DFT results

an isolated pair of neutral Mn and Nb atoms, lowest electronic state found / scalar-relativistic r2SCAN / highest occupied orbital energy (0.25 Å apart): -5.62 eV / highest occupied orbital energy (0.3 Å apart): -5.68 eV / highest occupied orbital energy (0.35 Å apart): -5.43 eV / highest occupied orbital energy (0.4 Å apart): -5.91 eV / highest occupied orbital energy (0.45 Å apart): -4.68 eV / highest occupied orbital energy (0.5 Å apart): -3.65 eV
isolated neutral Fe–Fe atom pair, lowest-lying electronic state obtained / scalar-relativistic r2SCAN / highest occupied orbital energy (1.2 Å apart): -3.33 eV / highest occupied orbital energy (1.3 Å apart): -3.80 eV / highest occupied orbital energy (1.4 Å apart): -3.28 eV / highest occupied orbital energy (1.5 Å apart): -3.65 eV / highest occupied orbital energy (1.6 Å apart): -3.89 eV / highest occupied orbital energy (1.8 Å apart): -3.45 eV
isolated Al⁰–Ti⁰ atom pair, lowest-lying electronic state obtained / scalar-relativistic r2SCAN / highest occupied orbital energy (1 Å apart): -3.15 eV / highest occupied orbital energy (1.1 Å apart): -3.19 eV / highest occupied orbital energy (1.2 Å apart): -2.94 eV / highest occupied orbital energy (1.3 Å apart): -2.79 eV / highest occupied orbital energy (1.4 Å apart): -2.73 eV / highest occupied orbital energy (1.5 Å apart): -3.65 eV
an isolated pair of neutral Be and Tc atoms, lowest electronic state found / scalar-relativistic r2SCAN / highest occupied orbital energy (0.8 Å apart): -3.79 eV / highest occupied orbital energy (0.9 Å apart): -3.69 eV / highest occupied orbital energy (1 Å apart): -3.60 eV / highest occupied orbital energy (1.1 Å apart): -4.43 eV / highest occupied orbital energy (1.2 Å apart): -5.03 eV / highest occupied orbital energy (1.3 Å apart): -5.33 eV
an isolated pair of neutral Cd and Pt atoms, lowest electronic state found / scalar-relativistic r2SCAN / highest occupied orbital energy (0.4 Å apart): -4.68 eV / highest occupied orbital energy (0.45 Å apart): -5.25 eV / highest occupied orbital energy (0.5 Å apart): -5.93 eV / highest occupied orbital energy (0.6 Å apart): -6.29 eV / highest occupied orbital energy (0.7 Å apart): -6.29 eV / highest occupied orbital energy (0.8 Å apart): -6.46 eV
isolated Cl⁰–Cu⁰ atom pair, lowest-lying electronic state obtained / scalar-relativistic r2SCAN / highest occupied orbital energy (1.1 Å apart): -7.20 eV / highest occupied orbital energy (1.2 Å apart): -6.86 eV / highest occupied orbital energy (1.3 Å apart): -6.61 eV / highest occupied orbital energy (1.4 Å apart): -6.43 eV / highest occupied orbital energy (1.5 Å apart): -6.31 eV / highest occupied orbital energy (1.6 Å apart): -6.22 eV
isolated Ti⁰–Sr⁰ atom pair, lowest-lying electronic state obtained / scalar-relativistic r2SCAN / highest occupied orbital energy (2 Å apart): -3.05 eV / highest occupied orbital energy (2.2 Å apart): -3.16 eV / highest occupied orbital energy (2.4 Å apart): -3.08 eV / highest occupied orbital energy (2.6 Å apart): -2.93 eV
an isolated pair of neutral K and Pb atoms, lowest electronic state found / scalar-relativistic r2SCAN / highest occupied orbital energy (2.2 Å apart): -3.04 eV / highest occupied orbital energy (2.4 Å apart): -3.18 eV / highest occupied orbital energy (2.6 Å apart): -3.32 eV / highest occupied orbital energy (2.8 Å apart): -3.41 eV
isolated Rh⁰–Pd⁰ atom pair, lowest-lying electronic state obtained / scalar-relativistic r2SCAN / highest occupied orbital energy (1.4 Å apart): -4.26 eV / highest occupied orbital energy (1.5 Å apart): -4.20 eV / highest occupied orbital energy (1.6 Å apart): -4.17 eV / highest occupied orbital energy (1.8 Å apart): -4.69 eV / highest occupied orbital energy (2 Å apart): -4.79 eV / highest occupied orbital energy (2.2 Å apart): -4.93 eV
isolated F⁰–Al⁰ atom pair, lowest-lying electronic state obtained / scalar-relativistic r2SCAN / highest occupied orbital energy (0.8 Å apart): -3.08 eV / highest occupied orbital energy (0.9 Å apart): -5.01 eV / highest occupied orbital energy (1 Å apart): -5.37 eV / highest occupied orbital energy (1.1 Å apart): -5.51 eV / highest occupied orbital energy (1.2 Å apart): -5.64 eV / highest occupied orbital energy (1.3 Å apart): -5.78 eV
an isolated pair of neutral He and Re atoms, lowest electronic state found / scalar-relativistic r2SCAN / highest occupied orbital energy (0.8 Å apart): -5.69 eV / highest occupied orbital energy (0.9 Å apart): -5.51 eV / highest occupied orbital energy (1 Å apart): -4.01 eV / highest occupied orbital energy (1.1 Å apart): -3.86 eV / highest occupied orbital energy (1.2 Å apart): -4.63 eV / highest occupied orbital energy (1.3 Å apart): -4.55 eV
an isolated pair of neutral B and Zr atoms, lowest electronic state found / scalar-relativistic r2SCAN / highest occupied orbital energy (1.5 Å apart): -3.82 eV / highest occupied orbital energy (1.6 Å apart): -3.66 eV / highest occupied orbital energy (1.8 Å apart): -4.22 eV
an isolated pair of neutral Te and I atoms, lowest electronic state found / scalar-relativistic r2SCAN / highest occupied orbital energy (2.4 Å apart): -5.08 eV
isolated N⁰–Cl⁰ atom pair, lowest-lying electronic state obtained / scalar-relativistic r2SCAN / highest occupied orbital energy (0.1 Å apart): -2.96 eV / highest occupied orbital energy (0.125 Å apart): -3.02 eV / highest occupied orbital energy (0.15 Å apart): -1.60 eV / highest occupied orbital energy (0.2 Å apart): -3.38 eV / highest occupied orbital energy (0.25 Å apart): -4.64 eV / highest occupied orbital energy (0.3 Å apart): -5.05 eV
isolated Al⁰–Cs⁰ atom pair, lowest-lying electronic state obtained / scalar-relativistic r2SCAN / highest occupied orbital energy (1.2 Å apart): -3.43 eV / highest occupied orbital energy (1.3 Å apart): -3.40 eV / highest occupied orbital energy (1.4 Å apart): -3.40 eV / highest occupied orbital energy (1.5 Å apart): -3.40 eV / highest occupied orbital energy (1.6 Å apart): -3.40 eV / highest occupied orbital energy (1.8 Å apart): -3.34 eV
isolated Al⁰–Rb⁰ atom pair, lowest-lying electronic state obtained / scalar-relativistic r2SCAN / highest occupied orbital energy (0.2 Å apart): -4.77 eV / highest occupied orbital energy (0.25 Å apart): -4.49 eV / highest occupied orbital energy (0.3 Å apart): -4.76 eV / highest occupied orbital energy (0.35 Å apart): -4.38 eV / highest occupied orbital energy (0.4 Å apart): -3.47 eV / highest occupied orbital energy (0.45 Å apart): -2.87 eV